Calculated properties

CHOH/D0_23-ZrAl₃(110) (Al-terminated)
functional: optB88-vdW//rev-vdW-DF2
remark: the same calculation in rev-vdW-DF2 missed its lab check
ΔE_form with CH₄, H₂O and H₂ gases as the energy reference: 1.53 eV

SiH₂CH₃ on CO-covered, Si-terminated Mo₃Si(110) (CO coverage 3.0 nm⁻²), 1.35 nm² cell
functional: rev-vdW-DF2
remark: this method missed its lab check on clean surfaces
ΔE_form with CH₄, SiH₄ and H₂ gases as the energy reference: -1.13 eV
change in adsorption energy relative to the clean surface (positive = weaker binding): -0.06 eV

Cu(CF3C(O)CC(CF3)O) adsorbed on Al/Cu-terminated θ-CuAl2(101)
functional: RPBE//rev-vdW-DF2
remark: the same calculation in rev-vdW-DF2 missed its lab check
formation energy relative to Cu(s), H₂O(g), CH₄(g), HF(g) and H₂(g): 11.25 eV

N on O's site near the interface of amorphous HfO2 on amorphous SiO2, 1.3 Å into the amorphous HfO2 from interface 1, at a site bonded to 3 Hf, Fermi level at the VBM of amorphous HfO2, against N2 molecules and O2 molecules
functional: HISS
remark: one site in one model; includes a wider rearrangement of the stack; an unsure charge correction; not checked against measurements
formation energy of the +3 charge state: -1.77 eV

a Si vacancy near the interface of SiO2 on 4H-SiC(1-100), 1.9 Å into the 4H-SiC from interface 1, at a site bonded to 4 C, Fermi level at the VBM of 4H-SiC, against Si
functional: r2SCAN
remark: one site in one model; the defect moves or rebonds away from this site; a broken-symmetry spin state; not checked against measurements
formation energy of the 0 charge state: 6.61 eV

O vacancy near the interface between monoclinic ZrO₂(001) and amorphous SiO₂, ZrO₂ on top, 0.6 Å into the amorphous SiO2 from interface 2, at a site bonded to 1 Si + 1 Zr, Fermi level at the VBM of monoclinic ZrO2, against O2 molecules
functional: HSE06
remark: one site in one model; not checked against measurements
formation energy of the +1 charge state: 2.28 eV
formation energy of the 0 charge state: 5.50 eV
formation energy of the -1 charge state: 10.44 eV
formation energy of the -2 charge state: 15.98 eV

near-interface O vacancy in HfSiO₄/Si(001), 7.4 Å into the amorphous HfSiO4 from interface 2, the lower (001) face of Si against HfSiO4, at a site bonded to 1 Hf + 1 Si, Fermi level at the VBM of Si, against O2 molecules
functional: HSE06
remark: one site in one model; not checked against measurements
formation energy of the +1 charge state: 6.04 eV
formation energy of the 0 charge state: 6.08 eV

Rh(1,1,1,5,5,5-hexafluoro-2,4-pentanedionate)(CO) on Rh(100), hfac: hexafluoroacetylacetonate
functional: rev-vdW-DF2
remark: this method missed its lab check
formation energy relative to Rh(s), CH₄(g), H₂O(g), HF(g) and H₂(g): 9.12 eV

CCHCHCHCCC adsorbate on the Al/Ru-terminated RuAl(110) facet
functional: r2SCAN+rVV10//rev-vdW-DF2
remark: the same calculation in rev-vdW-DF2 missed its lab check; the slab's lower magnetic state isn't used
ΔEf [CH₄(g)/H₂(g) reference]: 9.01 eV

Zn interstitial at the a-SiO₂/a-InGaZnO₄ interface, structural model 2, 3.9 Å into the amorphous SiO2 from interface 2, bonded to 3 O at charge +2, unbonded at charge 0, Fermi level at the VBM of amorphous InGaZnO4, against hcp Zn
functional: HSE06
remark: one site in one model; a hybrid's energy for a metal is a doubtful reference; not checked against measurements
formation energy of the +1 charge state: -1.79 eV
formation energy of the 0 charge state: 1.65 eV

CH2CHCH adsorbed on Al/Rh-terminated RhAl(110) precovered with 5.9 Al(CH3) per nm², 1.01 nm² cell
functional: optB88-vdW//rev-vdW-DF2
remark: the same calculation in rev-vdW-DF2 missed its lab check on clean surfaces; the layer rearranges into a higher form than its reference, and a lower one may exist; an adsorbed state may be short-lived
ΔEf [CH₄(g)/H₂(g) reference]: 4.75 eV
change in adsorption energy relative to the clean surface (positive = weaker binding): 1.49 eV

C₂H₅ adsorbed on the (111) face of iridium with an existing adlayer of 3.1 acac/nm², 1.61 nm² cell, acac: acetylacetonate
functional: RPBE//rev-vdW-DF2
remark: the same calculation in rev-vdW-DF2 missed its lab check on clean surfaces; the layer rearranges into a higher form than its reference, and a lower one may exist; the layer has a lower arrangement that the search missed; the search may have missed a lower arrangement of the layer
ΔEf [CH₄(g)/H₂(g) reference]: 2.93 eV

SiCH3 adsorbed on Si-terminated NiSi2(111) precovered with 5.2 CH3 per nm², 1.15 nm² cell
functional: rev-vdW-DF2
remark: this method missed its lab check on clean surfaces
ΔE_form with CH₄, SiH₄ and H₂ gases as the energy reference: 0.21 eV
change in adsorption energy relative to the clean surface (positive = weaker binding): 0.11 eV

an O vacancy near the interface of amorphous HfO2 on amorphous In2O3, 1.0 Å into the amorphous HfO2 from interface 1, at a site bonded to 3 Hf + 1 In, Fermi level at the VBM of amorphous In2O3, against O2 molecules
functional: HISS
remark: one site in one model; not converged with the cell's size; a lower structure may be missing; not checked against measurements
formation energy of the +2 charge state: -1.91 eV

Ni(CH₂CHCH) on Al-terminated Ni₂Al₃(101̄1)
functional: r2SCAN+rVV10//rev-vdW-DF2
remark: the same calculation in rev-vdW-DF2 missed its lab check
formation energy relative to Ni(s), CH₄(g) and H₂(g): 2.38 eV

oxygen vacancy near the Al₂SiO₅/GaN(0001) interface, 5.0 Å into the amorphous Al2SiO5 from interface 1, the Ga face, (0001), of GaN against Al2SiO5, at a site bonded to 2 Al + 1 Si, Fermi level at the VBM of GaN, against O2 molecules
functional: HISS
remark: one site in one model; not converged with the cell's size; a lower structure may be missing; not checked against measurements
formation energy of the +2 charge state: -0.20 eV

interstitial oxygen in amorphous InGaZnO₄, at a site where it rests at charge 0 as a peroxide ion, with O bonded to Ga at 1.94 Å, Ga at 2.32 Å, and O bonded to Ga at 1.89 Å, Zn at 2.27 Å, Zn at 2.36 Å, Fermi level at the conduction band minimum, against ½O2
functional: HSE06 (relaxed in HSE06)
remark: a learned potential made the glass; not checked against measurements, and a related check on crystals missed; one site in one model
energy required to form the defect in charge state -2: -1.30 eV

molecule of O₂ occupying an interstice in an amorphous oxide of Ga and Zn in the atomic ratio 2:1, mean over sites beside voids, Fermi level at the conduction band minimum, against O2 gas
functional: HISS
remark: a learned potential made the glass; not checked against measurements, and a related check on crystals missed; without dispersion
energy required to form the defect in charge state 0: 0.66 eV
energy required to form the defect in charge state -1: -0.75 eV
energy required to form the defect in charge state -2: -2.01 eV

SiH₃SiHSiH₃ adsorbed on Si-terminated PtSi(011) (b < a < c) precovered with 5.1 F nm⁻², 1.58 nm² cell
functional: RPBE//rev-vdW-DF2
remark: the same calculation in rev-vdW-DF2 missed its lab check on clean surfaces
ΔEf [SiH₄(g)/H₂(g) reference]: 0.93 eV
change in adsorption energy relative to the clean surface (positive = weaker binding): 1.28 eV

interstitial O near the interface of amorphous HfO2 on amorphous Al2O3, 3.1 Å into the amorphous HfO2 from interface 1, bonded to 2 Hf + 1 O at charge +2, bonded to 3 Hf at charge -2, Fermi level at the VBM of amorphous HfO2, against O2 molecules
functional: HSE06
remark: one site in one model; includes a wider rearrangement of the stack; not checked against measurements
formation energy of the -2 charge state: 3.71 eV

atomic O adsorbed on Ru/Si-terminated CsCl-type RuSi(110) precovered with 6.2 CO per nm², 0.97 nm² cell
functional: rev-vdW-DF2
remark: this method missed its lab check on clean surfaces
ΔEf [H₂O(g)/H₂(g) reference]: -0.39 eV
change in adsorption energy relative to the clean surface (positive = weaker binding): -0.16 eV

O vacancy occupied by a single H atom in amorphous In₂O₃, 150-atom cells, mean over sites, Fermi level at the conduction band minimum, against ½O2 and ½H2
functional: r2SCAN
remark: a learned potential made the glass; not checked against measurements
energy required to form the defect in charge state +1: 2.37 eV

adsorbed NH₂NH on chd-precovered (1.3 nm⁻²) Ru(0001), 1.59 nm² cell, chd: 1,3-cyclohexadiene
functional: rev-vdW-DF2
remark: this method missed its lab check on clean surfaces; the search may have missed a lower arrangement of the layer
ΔEf [NH₃(g)/H₂(g) reference]: 0.29 eV

V_O near the a-Al₂O₃/1L-MoS₂ interface, 4.8 Å into the amorphous Al2O3 from interface 2, at a site bonded to 3 Al, Fermi level at the VBM of monolayer MoS2, against O2 molecules
functional: HSE06+D3(BJ)
remark: one site in one model; not checked against measurements
formation energy of the +1 charge state: 3.80 eV
formation energy of the 0 charge state: 6.91 eV